Computed values

the transition state for the gas-phase ligand-exchange reaction IrCl3 + Zn(C2H5)2 → Ir(C2H5)Cl2 + Zn(C2H5)Cl (S = 1 pathway) was studied in ωB97X-D3(BJ), where its magnitude of ν_imag equals 62 1/cm, its Hirshfeld fragment charge (first reactant) equals -0.45 e and its summed atomic spin populations Σρ_spin of the reactant 1 fragment equals 1.95. the transition state of the gas-phase protolysis Pt(MeCp)(CH3)3 + HCOOH → Pt(HCOO)(CH3)3 + MeCpH (singlet path; MeCpH: 1-methylcyclopentadiene) was studied in ωB97X-D3(BJ), where its magnitude of ν_imag equals 1544 1/cm and its Hirshfeld fragment charge (first reactant) equals 0.12 e.